Calculated properties

Compound; Theory; Shortest distance across [Å]; Interface dipole [eV]
film of RuAl (100) on monoclinic Ga2O3 (100); r2SCAN+rVV10; 1.89; -0.638
film of Y3Ge5 (010) on Bi2O3 (010); r2SCAN+rVV10; 2.13; 0.110
film of Rh (110) on CaF2 (110); r2SCAN+rVV10; 2.25; 1.64
film of Ag (110) on trigonal SiO2 (01-11); r2SCAN+rVV10; 2.17; -1.08
film of ScPt (110) on Ca3Ti2O7 (100); r2SCAN+rVV10; 1.97; 2.11
film of TmTl (110) on MgGeN2 (010); r2SCAN+rVV10; 2.08; -0.485
film of PdTe2 (0001) on PtS (101); r2SCAN+rVV10; 2.59; -0.420
film of Ti2InN (0001) on SrIn2P2 (0001); r2SCAN+rVV10; 2.80; 0.315
film of Cu (111) on SrCaSi (100); r2SCAN+rVV10; 2.50; 2.72
film of Bi2Ir2O7 (100) on SnO (001); r2SCAN+rVV10; 2.19; 0.300
Pm-3m SrMg(110) on I41/amd TiO2(101); r2SCAN+rVV10; 1.99; -2.08
film of HoAs (100) on InGaP2 (001) [zincblende (100)]; r2SCAN+rVV10; 2.83; -0.926